{"compound": "monoclinic HfO2", "space_group": "P21/c", "system": "Al on Hf's site next to In on Hf's site, charge -1, spin 1/2, about C1 symmetry, nucleus: Hf with 7 O at 2.04 to 2.25 Å, 6.69 Å from the atom with the most spin", "method": "HSE06", "remark": "this charge is never the stable one; the isotropic part lacks core polarization", "¹⁷⁷Hf A-tensor eigenvalue of smallest magnitude [MHz]": 1.09, "¹⁷⁷Hf A-tensor eigenvalue of intermediate magnitude [MHz]": 1.11, "largest-magnitude principal value of the ¹⁷⁷Hf hyperfine tensor [MHz]": 1.66}